Calculated properties

## a-Ga-Zn-O (cation ratio Ga:Zn = 2:1), 11 O atoms (those within 4 Å of the defect) at interstitial H (charge -1; as H on metal; nearest metals Ga at 1.6 Å, Zn at 1.8 Å, Zn at 3.0 Å, Ga at 3.4 Å and Ga at 3.4 Å)
DFT-r2SCAN results
remark: not checked against measurements; a learned potential made the glass; usually not the lowest form at this charge; without the cell's charged background, about 0.2 eV higher per unit of positive charge
mean initial-state chemical shift in O 1s binding energy with respect to the same sites in the defect-free host: -0.21 eV

## Si<sub>3</sub>H<sub>8</sub> on EtCp-covered Ni/Si-terminated NiSi(111) (1.9 EtCp per nm²), 1.54 nm² of surface per periodic cell
optB88-vdW//rev-vdW-DF2 results
remark: the same calculation in rev-vdW-DF2 missed its lab check on clean surfaces
E<sub>ad</sub> (negative = bound): -0.63 eV